Mo4InB2P [P-6m2, hexagonal]; HSE06; calculated band gap 0.0 eV
LaCu4In [F-43m, cubic]; rev-vdW-DF2 (remark: doubtful: it includes the strain energy of another functional's geometry); heat of formation -0.2 eV atom⁻¹
Hg5S4Te [I-4m2, tetragonal]; PET-OMAD-S (machine-learned potential); elastic modulus C44 18.93 GPa; VRH Poisson's ratio 0.385; aggregate compressional wave velocity VP 3.025 km/s; S-wave velocity of the polycrystalline material 1.307 km/s; Debye characteristic temperature from elastic data 146.5 K
BeZn3STe3 [R3m, rhombohedral]; r²SCAN; hole conductivity effective mass (directional harmonic mean) 0.274 m0
Cd2Zn4SOTe4 [C2, monoclinic]; GGA-PBEsol; softest optical mode frequency at q = 0 (negative if unstable) 36.87 cm⁻¹
NbVAu2 [P4/mmm, tetragonal], -0.75% biaxial strain parallel to (110); r²SCAN (remark: without LO-TO splitting); highest phonon wavenumber at q = 0 (without LO–TO splitting) 202 cm⁻¹
InAl2P2As [I-4m2, tetragonal], uniaxial [110] strain of -1.2%; GGA-PBEsol; softest optical mode frequency at q = 0 (negative if unstable) 76.88 cm⁻¹; average κL at room temperature 25.12 W/(m·K); κL perpendicular to c at room temperature 28.71 W/(m·K); average κL at room temperature (isotopically pure) 25.19 W/(m·K)
ilmenite-type magnesium metasilicate; HSE06; calculated band gap 8.2 eV; vs measured: MgSiO3 (enstatite, Pbca): band gap = 8.8 eV (300 K, normal-incidence specular reflectance)
SnSi5 [P3m1, trigonal], +3% biaxial strain parallel to (0001); r²SCAN; calculated band gap 0.4 eV
TaNbN2 [P31m]; HSE06; cell volume per atom 11 Å³/atom
Zr2PdN [R-3m, rhombohedral], at the lattice parameters of Ti2PdN; GGA-PBEsol (remark: doubtful); c-axis Drude plasma frequency 3.191 eV; ρλ figure of merit for c-axis transport 22.41 10⁻¹⁶ Ω m²
Ag2AsGaO4 [P-3m1]; GGA-PBEsol; cell volume per atom 13 Å³/atom
hcp In [P63/mmc]; HSE12s+SOC; DOS near EF (about ±0.2 eV) 0.431 states/eV per atom; Fermi velocity averaged over the Fermi surface 15.08 10⁵ m/s
TiTaMo2 [F-43m, cubic]; LDA; cell volume per atom 15 Å³/atom
Al2PSb [Pmc2_1, orthorhombic], +1% biaxial strain parallel to (001); PBE0; calculated band gap 2.1 eV
TiHf2O6 [P-31m, trigonal]; r2SCAN+rVV10; calculated minimum vertical band gap 2.643 eV